crystal  space group  functional  remark  result
La3Ti2N3O4  I-4m2  vdW-DF-cx  -  mh* (harmonic average over directions) 0.610 mₑ
Mo2NbO8Ti  Pmmm  PET-OMat-S (machine-learned potential)  doubtful: it relaxed to a cell whose proportions differ from the given one's by over 8%  B0 202 GPa